The reaction AlI2* + F* → Al vacancy + AlFI2(g) at a top Al atom (originally bonded to 3 O and 3 F) on fluorinated α-phase Al₂O₃(0001) with 15.3 F per square nanometre (lateral cell area of 1.37 nm²) was studied in ωB97M-V//r2SCAN+rVV10 (remark: not checked against measurements), where its E_des of the etch product equals 1.64 eV.

Within rev-vdW-DF2//r2SCAN+rVV10, the reaction HfH2* + 2 F* → Hf vacancy + HfH2F2(g) at a top Hf atom (originally bonded to 5 F and 1 O) on amorphous-phase HfO₂, θ(F) = 6.7 nm⁻² (lateral cell area of 1.19 nm²) (remark: not checked against measurements; one patch of a glass that a learned potential made; the surface is metastable, as it has a lower form) is found to have an E_des of the etch product of 3.81 eV.

Within HSE06-D3(BJ)//r2SCAN+rVV10, the reaction Zr(TMEDA)* + 4 F* → ZrF4(TMEDA)(g) (TMEDA = tetramethylethylenediamine) at the added Zr atom (originally bonded to 6 F) on β-ZrF4(100) with one added ZrF4 unit (1.54 nm² cell) (remark: not checked against measurements) is found to have an E_des of the etch product of 2.44 eV.

The reaction La(acac)2* + F* → La vacancy + LaF(acac)2(g) at a top La atom (originally bonded to 9 F) on LaF3(0001) (1.33 nm² cell) was studied in ωB97M-V//r2SCAN+rVV10 (remark: not checked against measurements; a state may be metastable), where its E_des of the etch product equals 5.81 eV.

The reaction AlCl2* + F* → Al vacancy + AlFCl2(g) at a top Al atom (originally bonded to 5 F) on α-AlF₃ (11-20) (lateral cell area of 1.39 nm²) was studied in rev-vdW-DF2//r2SCAN+rVV10 (remark: not checked against measurements; a state may be metastable), where its E_des of the etch product equals 2.95 eV.

The reaction Zn(acac)2* → Zn vacancy + Zn(acac)2(g) at a top Zn atom (originally bonded to 4 F and 1 O) on fluorinated wurtzite ZnO(10-10), with 11.9 F per nm² (1.34 nm² cell) was studied in r2SCAN+rVV10 (remark: not checked against measurements; crowded by its periodic images; the surface is metastable, as it has a lower form), where its E_des of the etch product equals 3.07 eV.

Within ωB97M-V//r2SCAN+rVV10, the reaction Mg(tfac)2* + 2 H* (on O) → Mg vacancy holding 2 H + Mg(tfac)2(g) (tfac = trifluoroacetylacetonate) at a top Mg atom (originally bonded to 5 O) on (100)-oriented MgO with a clean surface (lateral cell area of 1.41 nm²) (remark: not checked against measurements; a state may be metastable; crowded by its periodic images) is found to have an E_des of the etch product of 2.95 eV.

The reaction HfCl4* → HfCl4(g) at the added Hf atom (originally bonded to 6 F) on HfF₄(100) + 1 HfF₄ unit (lateral cell area of 1.52 nm²) was studied in RPBE//r2SCAN+rVV10 (remark: not checked against measurements; a state may be metastable), where its E_des of the etch product equals -0.63 eV.

Within r2SCAN+rVV10, the reaction Ga(acac)2* + F* → GaF(acac)2(g) at the added Ga atom (originally bonded to 6 F) on GaF₃(01-12) + 1 GaF₃ unit (lateral cell area of 2.01 nm²) (remark: not checked against measurements; a state may be metastable) is found to have an E_des of the etch product of 3.53 eV.

The reaction Al(CH3)* + 2 F* → Al vacancy + AlF2(CH3)(g) at a top Al atom (originally bonded to 4 F and 2 O) on amorphous-phase AlOF (for a reconstructed variant of the surface, lateral cell area 1.39 nm²) was studied in HSE06-D3(BJ)//r2SCAN+rVV10 (remark: not checked against measurements; one site of one small amorphous model), where its E_des of the etch product equals 4.90 eV.

Within r2SCAN+rVV10, the reaction Ga(SCH3)2* + F* → Ga vacancy + GaF(SCH3)2(g) at a top Ga atom (originally bonded to 3 F and 2 O) on β-Ga₂O₃(010) slab with a fluorinated surface holding 11.6 F per nm² (lateral cell area of 1.37 nm²) (remark: not checked against measurements; a state may be metastable; the surface is metastable, as it has a lower form) is found to have an E_des of the etch product of 5.56 eV.

The reaction Hf(CO)2* + 4 F* → Hf vacancy + HfF4(CO)2(g) at a top Hf atom (originally bonded to 6 F) on amorphous-phase HfF₄ (lateral cell area of 1.39 nm²) was studied in RPBE//r2SCAN+rVV10 (remark: not checked against measurements; a state may be metastable; one site of one small amorphous model), where its E_des of the etch product equals -0.06 eV.

The reaction Zr(acac)3* + F* → Zr vacancy + ZrF(acac)3(g) at a top Zr atom (originally bonded to already come out onto the surface, 6.4 Å from its site, and has 6 F) on fluorine-terminated m-ZrO₂(-111) with a F surface density of 18.0 nm⁻² (for a reconstructed variant of the surface, lateral cell area 1.33 nm²) was studied in HSE06-D3(BJ)//r2SCAN+rVV10 (remark: not checked against measurements; includes a rearrangement of the surface; the surface has many rebuilt forms, and lower ones may exist; the surface is metastable, as it has a lower form), where its E_des of the etch product equals 3.97 eV.

Within rev-vdW-DF2//r2SCAN+rVV10, the reaction In(NMe2)3* → In vacancy + In(NMe2)3(g) at a top In atom (originally bonded to 6 F) on InF3(01-12) (1.17 nm² cell) (remark: not checked against measurements; a state may be metastable) is found to have an E_des of the etch product of 4.36 eV.

The reaction Ni(NH3)2* + 2 Cl* → NiCl2(NH3)2(g) at the added Ni atom (originally bonded to 4 Cl) on NiCl2(10-14) with one added NiCl2 unit (1.44 nm² cell) was studied in r2SCAN+rVV10 (remark: not checked against measurements; another spin state is close in energy), where its E_des of the etch product equals 2.06 eV.